Computed values

With HSE06 (partly with r²SCAN force constants) + T-matrix and Boltzmann transport, we obtain for Sb on Ga's site in wurtzite GaN (P63mc) (charge +2, no free-carrier scattering, averaged over directions) (remark: the same calculation in r2SCAN missed its lab check on dopants that give free carriers; the defect's scattering is probably a little low) a critical defect concentration for a 10% drop in κ$_L$ at 300 K of 1.5e+19 cm⁻³ and a critical defect concentration for a 50% drop in κ$_L$ at 300 K of 2.2e+20 cm⁻³. Calculations on Nb on Si's site in 3C-SiC (F-43m) (charge +1, no free-carrier scattering) with r²SCAN + T-matrix and Boltzmann transport (remark: this method missed its lab check on dopants that give free carriers; the defect's scattering is probably a little low; may not be converged in the phonon mesh) yield a critical defect concentration for a 10% drop in κ$_L$ at 300 K of 2.3e+18 cm⁻³ and a critical defect concentration for a 50% drop in κ$_L$ at 300 K of 5.8e+19 cm⁻³. Calculations on B$_\text{Ga}$ in zinc indium gallium oxide ZnInGaO$_4$ (R3m, No. 160) (ordered model, neutral, averaged over directions) with r²SCAN + T-matrix and Boltzmann transport (remark: this method missed its lab check; the real, disordered material conducts heat much less well) yield a critical defect concentration for a 10% drop in κ$_L$ at 300 K of 4.9e+19 cm⁻³ and a critical defect concentration for a 50% drop in κ$_L$ at 300 K of 9.6e+20 cm⁻³. With r²SCAN + T-matrix and Boltzmann transport, we obtain for Cl$_\text{As}$ in zinc-blende GaAs (charge +2, no free-carrier scattering) (remark: this method missed its lab check on dopants that give free carriers; the defect's scattering is probably a little low; rough, as a distortion around the defect is nearly unstable) a critical defect concentration for a 10% drop in κ$_L$ at 300 K of 4.2e+18 cm⁻³ and a critical defect concentration for a 50% drop in κ$_L$ at 300 K of 7.7e+19 cm⁻³. With PBEsol (partly with r²SCAN force constants) + T-matrix and Boltzmann transport, we obtain for As$_\text{P}$ in zinc-blende InP (neutral) (remark: the same calculation in r2SCAN missed its lab check) a critical defect concentration for a 10% drop in κ$_L$ at 300 K of 1.4e+19 cm⁻³ and a critical defect concentration for a 50% drop in κ$_L$ at 300 K of 3.3e+20 cm⁻³. Calculations on Pt$_\text{Mg}$ in rock-salt MgO (charge +2, no free-carrier scattering) with PBEsol (partly with r²SCAN force constants) + T-matrix and Boltzmann transport (remark: the same calculation in r2SCAN missed its lab check on dopants that give free carriers; the defect's scattering is probably a little low) yield a critical defect concentration for a 10% drop in κ$_L$ at 300 K of 1.6e+19 cm⁻³ and a critical defect concentration for a 50% drop in κ$_L$ at 300 K of 2.2e+20 cm⁻³. With PBEsol (partly with r²SCAN force constants) + T-matrix and Boltzmann transport, we obtain for Er on C's site in C (Fd-3m) (charge -1, no free-carrier scattering) (remark: the same calculation in r2SCAN missed its lab check on dopants that give free carriers; from a small supercell, whose images affect the defect strongly) a critical defect concentration for a 10% drop in κ$_L$ at 300 K of 1e+18 cm⁻³ and a critical defect concentration for a 50% drop in κ$_L$ at 300 K of 1.5e+19 cm⁻³. Calculations on Sr on In's site in bixbyite In2O3 (Ia-3) (S6-symmetric In site, charge -1, no free-carrier scattering) with HSE06 (partly with r²SCAN force constants) + T-matrix and Boltzmann transport (remark: the same calculation in r2SCAN missed its lab check on dopants that give free carriers; the defect's scattering is probably a little low) yield a critical defect concentration for a 10% drop in κ$_L$ at 300 K of 1.5e+20 cm⁻³.